First-principles data

- LiYGeS3 (P21/m): r2SCAN+rVV10 net magnetic moment 0.0 μB per atom
- ScB4 (P4/mbm): r²SCAN net magnetic moment 0.0 μB per atom
- MgTi7V7O24(SO4) (P1): r2SCAN+U (remark: the magnetic order is undecided) net magnetic moment 0.3 μB per atom
- CsC9 (P63/mmc): r²SCAN net magnetic moment 0.0 μB per atom
- Cs6CaV2O8Te (P-3m1): r²SCAN net magnetic moment 0.0 μB per atom
- Ca2NiAu (P-1): r²SCAN net magnetic moment 0.0 μB per atom
- SiC (Aem2): HSE net magnetic moment 0.0 μB per atom
- Ga2MoO6 (Pbcn): r2SCAN+rVV10 net magnetic moment 0.0 μB per atom
- V8Si3Te7 (Amm2): GGA-PBEsol net magnetic moment 0.0 μB per atom
- YAl2N3 (Cmc21): r²SCAN net magnetic moment 0.0 μB per atom
- Zr6AgAu2 (Fmmm): GGA-PBEsol net magnetic moment 0.0 μB per atom
- ilmenite-type MnGeO3 (R-3): HSE net magnetic moment 0.0 μB per atom